Calculated properties

Compound; System; Method; Remark; log10(k/s⁻¹) from the adsorbed state at 250 °C
a-SiO2 with a surface OH coverage of 4.1 per nm²; reaction O-H* + SiH3(NSi2H6) → O-SiH2(NSi2H6)* + H2, 1.45 nm² cell, gas at 10 Pa; transition-state theory on optB88-vdW//r2SCAN+rVV10; "r2SCAN+rVV10 missed its lab check on sticking probabilities; one patch of a glass that a learned potential made; the slab has a lower form; with estimated vibrations"; -3.6